DFT results

- AgCu6In [P-6m2]: r2SCAN+D3(BJ) mean atomic volume 13.2 Å³/atom
- orthorhombic Zr2Nb2CN3 [Cmmm, orthorhombic]: HSE06 (remark: doubtful: it includes the strain energy of another functional's geometry) heat of formation -1.30 eV per atom
- In3AlP2Sb2 [Cmm2]: r2SCANh calculated bandgap energy 0.84 eV
- 4H-SnSe2 [P63mc]: r2SCAN+rVV10 (remark: without LO-TO splitting) highest optical phonon frequency at Γ 258 cm⁻¹